Simulation summary

Calculations on the reaction Ga-O + H2O → Ga-OH + H-O of one molecule with one Ga-O bond in vitreous InGaZnO₄ (one site chosen for a low-lying TS, bond length 1.91 Å, attacked Ga neighbors: 5 O, leaving O neighbors: 2 Ga + 1 In, angles to the bond: 104°, 105°) with rev-vdW-DF2 on r2SCAN+rVV10 geometries (remark: barely checked against measurements; a learned potential made the glass; other bonds change too; probably about 0.2 eV too low, to judge by coupled cluster on molecules; the search is unsure in glasses with a metal; a higher saddle may lie on the way) yield a transition-state energy relative to the gas-phase molecule and pristine glass of -0.01 eV.

Calculations on a defect pair of Hf substituting for Si and Hf substituting for Si in β-Si₃N₄ (charge 0, atom: Hf with 5 N at 1.98 to 2.65 Å, part of the defect) with r2SCAN ΔSCF (remark: such values missed their lab check, which had only other elements; the frozen core may make Hf's shifts 10 to 20% too large) yield a ΔEB(Hf 4f) relative to Hf_Si (q = 0) of -0.14 eV, an initial-state component of the Hf 4f XPS chemical shift, referenced to hafnium substituting for silicon in the 0 charge state of -0.10 eV and a final-state screening term in ΔEB(Hf 4f) relative to Hf_Si(q = 0) of -0.04 eV.

With ωB97X-D3(BJ), we obtain for the product complex of the vapor-phase ligand redistribution BBr₃ + AlI₃ → BBr₂I + AlBrI₂ (spin multiplicity 1) an entropy change from the isolated reactants at 298 K and 1 bar of -155.2 J/(mol K) and a sum of Hirshfeld charges on the atoms of the first reactant of -0.08 e.

With LAK on r2SCAN geometries, we obtain for Si-doped GaAlAs₂ (P-4m2, 1.4×10²¹ cm⁻³, 12.5% of Al sites substituted) (ordered alloy, periodic dopants in charge state q = 0, undoped lattice parameters from r2SCAN, w/o SOC) (remark: not checked against measurements; the sampled k-points may miss some valleys) a penetration of the Fermi level into the conduction band of the impurity-free host with as many electrons in a uniform positive background of 0.496 eV.

With PBEsol on HSE06 geometries, we obtain for a defect pair of N at a substitutional site and Se at a substitutional site in diamond cubic Si in Fd-3m (charge 0, spin 1/2, about C3v symmetry, nucleus: Si with 4 Si at 2.35 to 2.37 Å, 3.75 Å from the atom with the most spin, mean of 6 alike) (remark: the cell is far too small for this state; sensitive to the k-mesh; the isotropic part lacks core polarization) an isotropic hyperfine interaction with the ²⁹Si nucleus of -12.1 MHz and an axial spin-dipolar term b of the ²⁹Si A-tensor (A∥ = a_iso + 2b) of -0.51 MHz.

With r2SCAN+rVV10, we obtain for wurtzite GaN with Mg on 4.17% of the cation sites and Ge on 4.17% of the cation sites (stress-free, one quasi-random Ga44Mg2Ge2N48 cell) a mean Bader net atomic charge on nitrogen of -1.69 e.

Calculations on the reaction SiH2Cl2* → SiH2Cl* + Cl* on Ni-terminated δ-Ni2Si(100) (axes b < a < c) precovered with 5.7 CO per nm² (1.05 nm² cell) with harmonic transition-state theory on rev-vdW-DF2 (remark: this method missed its lab check on clean surfaces' barriers; the barrier may be too high, as the path starts above the reactants' lowest state; the saddle has no imaginary mode on a rigid slab; the layer rearranges into a higher form than its reference, and a lower one may exist; the barrier may be too low, as DFT didn't follow the whole path) yield a log10 of the unblocked reaction probability per gas-surface encounter at 300 °C (no blocking by the layer) of -2.1.

With rev-vdW-DF2//r2SCAN+rVV10, we obtain for acetylacetone (enol) adsorbed on bare tetragonal SrTiO3(001), TiO2-ended (0.83 intact molecules per nm²) (remark: the real surface's reconstruction is left out; at best metastable, as a reacted form is lower in r2SCAN+rVV10) an adsorption energy E_ads (negative = exothermic) of -1.25 eV.

With PBEsol + non-self-consistent spin-orbit coupling on rescaled r2SCAN geometries, we obtain for a free-standing 2.48 nm thick (010) film of ZrSi2 in Cmcm (16 atomic layers, both faces Si-terminated and cut 2.14 Å above the next Zr layer, 300 K, current along [100]) (remark: not checked against measurements) a ballistic electrical conductance per unit width with a rigid -0.2 eV shift of the Fermi level of 14.2 G₀/nm, a ballistic electrical conductance per unit width with a rigid -0.1 eV shift of the Fermi level of 13.4 G₀/nm, a ballistic electrical conductance per unit width with a rigid +0.1 eV shift of the Fermi level of 11.9 G₀/nm and a ballistic electrical conductance per unit width with a rigid +0.2 eV shift of the Fermi level of 12.5 G₀/nm.

With binary-encounter-Bethe (BEB) theory on G0W0 levels//ωB97X-D3(BJ), we obtain for gaseous AlCl2 (name: aluminium dichloride) (remark: not checked against measurements) an electron ionization (EI) cross-section peak energy of 63 eV.

Calculations on the band of the C-H stretch of CH3 bonded to C (one mode per cell) at the reacting site after the step Pt(MeCp)Me3 → Pt(MeCp)Me2* + Me* on pristine Mo(110) (1.1 nm² surface cell) with PBEsol (remark: such values missed their lab check in r2SCAN+rVV10; other bonds also changed, which the equation doesn't show; the product may have lower forms) yield a harmonic vibrational frequency of 2978 cm-1.

With DD-r2SCAN, we obtain for a defect pair of Ca substituting for Hf and interstitial H in m-HfO₂ (total spin moment of 1 μB in the +2 charge state and 0 μB in the +1 charge state) (remark: the same atoms are lower as another defect) a mass-weighted displacement ΔQ between charge states +2 and +1 of 3.46 amu^½ Å and a largest atom displacement on changing charge state, +2/+1 of 0.15 Å.

Calculations on the reaction Ta(NH2)F5* → Ta(NH2)F4* + F* on N-terminated ε-TaN(10-11) with rev-vdW-DF2 yield a length of the breaking Ta-F bond in the transition state of 3.14 Å and a rigid-slab imaginary frequency at the first-order saddle point, given as a positive number of 133 cm-1.

Calculations on cyclo[CCHCHCHCH] adsorbed on Ir(100) with r2SCAN+rVV10//rev-vdW-DF2 (remark: the same calculation in rev-vdW-DF2 missed its lab check) yield a ΔE_form (ref. CH₄(g) and H₂(g)) of 4.56 eV.

Calculations on the C–vacancy complex in Ag in Fm-3m (C coordinated by 6 Ag, vacancy formation energy included, C referenced to diamond) with r²SCAN (remark: not checked against measurements; a site further from the vacancy may bind it more) yield a solution energy without ZPE correction of 4.86 eV.

With ωB97M-V with measured sublimation enthalpies and rev-vdW-DF2's formation energy of the solid, we obtain for the reaction Co(iPr-amd)2(g) + 2 SiH4(g) → CoSi2(s) + 4 CH3CCH(g) + 2 CH3CN(g) + 10 H2(g) + N2(g) (iPr-amd: N,N'-diisopropylacetamidinate) (remark: this method missed its lab check) a ΔH(298 K) of reaction of 9.37 eV.